HfCrRuAl [F-43m] (+1.6% equibiaxial strain in (111)) was studied in SevenNet-0 (machine-learned potential), where its strain-induced change in total energy equals 5.213 meV per atom and its mean in-plane normal stress in the tension-positive convention equals 3.487 GPa.

BrI [Cmcm] (under biaxial strain of -3% in the (001) plane, other dimensions fixed) was studied in optPBE-vdW (remark: doubtful: it relaxed to a cell whose proportions differ from the given one's by over 8%), where its theoretical minimum vertical band gap equals 1.252 eV.

Within HSEsol+SOC, CeNi [Cmcm] is found to have a theoretical VBM–CBM gap of 0.00 eV. Experimentally, it has a band gap of 0 eV (a metal, no gap).

rock-salt TlCl [Fm-3m] was studied in DD-r2SCANH, where its theoretical minimum vertical band gap equals 3.634 eV. In experiments on TlCl (Pm-3m), the smallest direct gap is 3.42 eV.

U3Fe2NiAl3 [P-62m] was studied in vdW-DF-cx+SOC, where its magnetic moment equals 0.29 μB per atom.

Within CHGNet 0.3.0 (machine-learned potential), ZnS [P63/mmc] is found to have a total energy per atom referenced to the wurtzite (B4) structure of 305.3 meV per atom.

Ta3Nb [Cmcm] (+3.38% shear strain between [001] and [100]) was studied in r2SCAN+rVV10, where its density of states N(E) averaged over approximately E_F ± 0.2 eV equals 1.254 states/eV per atom.

La3CuZrS7 [P63] (+2.4% equibiaxial strain in (10-10)) was studied in HSE06 hybrid DFT, where its theoretical minimum vertical band gap equals 2.825 eV, its reciprocal of the direction-averaged inverse hole effective mass equals 1.244 m_0, its strain-induced change in total energy equals 5.054 meV per atom and its mean in-plane normal stress in the tension-positive convention equals 1.324 GPa.

An ultrathin sheet of Cd2SSe was studied in DFT (PBEsol), where its theoretical VBM–CBM gap equals 0.18 eV.

AgLi2AsTe4 [I-42m] was studied in PET-MAD-S 1.6 (machine-learned potential) (remark: without LO-TO splitting), where its highest phonon wavenumber at q = 0 (without LO–TO splitting) equals 383 cm⁻¹.

Within PBEsol+D3(BJ), C14H18Cu2Cl4N2 [C2/m] is found to have a theoretical VBM–CBM gap of 0.21 eV.

Within optB88-vdW, Ti2FeCu9 [P4/mmm] is found to have a density of states N(E) averaged over approximately E_F ± 0.4 eV of 1.266 states/eV per atom, a spin polarization P close to the Fermi level of -16.88 % and a highest spin magnetic moment among all atomic sites of 2.681 Bohr magnetons.

V4GaGe [P4/mmm] was studied in r2SCAN+rVV10, where its density of states N(E) averaged over approximately E_F ± 0.2 eV equals 0.711 states/eV per atom.

Within TM, Au8Zn3 [C2/m] is found to have a theoretical VBM–CBM gap of 0.00 eV.

La6UO12 [R-3] (under biaxial strain of +1.5% in the (0001) plane, other dimensions fixed) was studied in r2SCAN meta-GGA, where its softest optical mode frequency at q = 0 (negative if unstable) equals 82.65 cm⁻¹, its one-third of the trace of the high-frequency dielectric tensor equals 4.261, its n_∞ (orientational average) equals 2.064 and its birefringence Δn (n_e − n_o) equals -0.049.

Within DFT (PBEsol), LaTiCu2Ni2 [P-3m1] is found to have a density of states N(E) averaged over approximately E_F ± 0.2 eV of 0.727 states/eV per atom.